Simulation summary

| formula | space group | case | functional | remark | electron work function [eV] |
|---|---|---|---|---|---|
| tantalum diselenide | - | substitutional Nb impurity at the Ta site in a sheet, sublattice concentration 1/12 | OFR2 | - | 5.43 |
| Cu2Al | - | (001) slab, ~8 Å thick ({0001} of the parent hexagonal lattice), outermost Al replaced by In | r2SCAN meta-GGA | - | 4.39 |
| Ti2NbSb | - | (110) slab, thickness ≈ 10 Å, indices referred to the ordered cell, As substituted for the outermost Sb | HSE06 hybrid DFT | - | 4.12 |
| BaAlSiF | P4/nmm | (101) surface, 11.5 Å film | DFT-LDA | - | 3.98 |
| (110) Sr2PdNiAs4 surface | Amm2, #38 | film 7.8 angstroms in thickness | HISS | - | 3.80 |
| Co2ZrGe2 | I4/mmm | (100) surface, 3.8 Å film | r2SCAN meta-GGA | - | 4.44 |
| PtSn2V2Se10 | Cm, #8 | 2D sheet, 2-layer stack | rVV10 | not the ground state; doubtful | 5.62 |
| (100) CaMgGa2Al surface | I-4m2, #119 | film 4.2 angstroms in thickness | HSE06 hybrid DFT | doubtful | 3.31 |
| (100) SrPdAl3 surface | I4mm, #107 | film 6.5 angstroms in thickness | HSEsol | doubtful | 3.48 |
| (100) CaZn2GaAl surface | Imm2, #44 | film 12.2 angstroms in thickness | vdW-DF-cx | - | 3.61 |
| (110) Rh2ZnGe surface | Fm-3m, #225 | film 8.4 angstroms in thickness | optB88-vdW | - | 5.10 |
| (110) V8Co surface | I4/mmm, #139 | film 12.3 angstroms in thickness | DFT-LDA | - | 5.23 |
| (100) Pt4Si surface | P4/nmm, #129 | film 7.9 angstroms in thickness | r2SCAN+D3(BJ) | - | 5.30 |
| (110) Pd7Au3 surface | C2/m, #12 | film 7.6 angstroms in thickness | v2-sregTM | - | 5.13 |
| In6GaBi2 | - | (001) slab, thickness ≈ 8 Å, indices referred to the ordered cell, Mg substituted for the outermost In | AM05 | - | 3.23 |
| (010) Ti2Mo2CN surface | Imm2, #44 | film 6.3 angstroms in thickness | DFT (PBEsol) | - | 4.00 |